Calculations on La2AgAu3In4 (#115) with r2SCAN meta-GGA yield a mean Bader charge (La) of 1.62 e, a mean Bader charge (Ag) of -0.48 e, a mean Bader charge (Au) of -1.24 e and a mean Bader charge (In) of 0.24 e.